Computed values

According to r²SCAN, a neutral vacancy on the Al sublattice (2-fold site) in FeAl5 (space group I4/mcm, no. 140) (24-atom cell, Al-rich) has a formation enthalpy of 1.74 eV.
According to BEEF-vdW, the (100) Ti4Nb4Zn surface (space group I4/mmm, no. 139) (4.7 Å film) has a work function φ of 3.75 eV.
At the GGA-PBEsol level, the (110) FePt8 surface (space group I4/mmm, no. 139) (11.7 Å film) shows a surface formation energy of 2.15 J/m^2.
At the N12 level, the (110) Ru4FeGa5 surface (space group P4/mmm, no. 123) (8.4 Å film) (remark: doubtful: it includes the strain energy of another functional's geometry) shows a surface formation energy of 1.86 J/m^2.
At the r²SCAN+D3(BJ) level, Al incorporated on the Ga sublattice (site 4 of 5) in In3Ga5Se6S2 (space group Pm, no. 6) (1 in 10) shows a theoretical widest band gap in the vicinity of the Fermi level of 1.240 eV and a theoretical E_gap (HOMO-LUMO) of 1.240 eV.
At the HSEsol level, S substituting for N in Zr2InN (space group P63/mmc) (1 in 8) shows a density of states within about 0.4 eV of the Fermi energy of 0.334 states/eV per atom.
At the r²SCAN+SOC level, the (10-10) Ti2Ru3Ga surface (space group P-3m1, no. 164) (7.4 Å film) shows a work function φ of 4.09 eV.
According to HSE12, the (010) Ti3ZnAl surface (space group Cmcm, no. 63) (10.3 Å film) has a theoretical E_gap of 0.00 eV.
According to PET-OMat-S (machine-learned potential), Sc3ZnGa3Ge2 (space group P-62m, no. 189) has a c44 of 33.99 GPa, a Poisson's ratio from the Hill-averaged bulk and shear moduli of 0.308, a polycrystalline longitudinal sound velocity of 4.668 km/s, a vt (polycrystal) of 2.457 km/s and a Debye temperature from elastic constants of 311.2 K.
At the r²SCAN+D3(BJ) level, Al7P3As4 (space group R3m, no. 160) shows a theoretical widest band gap in the vicinity of the Fermi level of 1.697 eV and a theoretical E_gap (HOMO-LUMO) of 1.697 eV.
At the GGA-PBEsol level, the (100) Sn3Ge4 surface (space group C2/m, no. 12) (14.1 Å film, hydrogen-capped) shows a theoretical E_gap of 0.00 eV.
According to MACE-MPA-0 (machine-learned potential), Y5NiSe4 (space group I4/m, no. 87) has a lowest zone-center optical phonon frequency (negative if imaginary) of 71.51 cm-1.
According to r²SCAN, VGe2O6 (space group C2/c) (remark: without LO-TO splitting) has a top zone-centre optical mode of 981 cm-1.
At the r²SCAN level, a neutral vacancy on the Si sublattice (next to 4 Si, 2 Ta, 1 Ti and 1 V) in TiTa2VSi8 (space group C2, no. 5) (36-atom cell) shows an average outward movement of the atoms coordinating the defect site of -0.020 Å and a maximum host-atom displacement Δr_max of 0.187 Å.
At the GGA-PBEsol level, the (11-20) AuCu3Sn2Bi2 surface (space group P3m1, no. 156) (4.3 Å film) (remark: doubtful) shows a density of states within about 0.2 eV of the Fermi energy of 0.386 states/eV per atom.
At the LDA level, a neutral vacancy on the Cl sublattice in a sheet of CaOCl (24-atom cell) (remark: doubtful) shows a work function φ of 6.58 eV.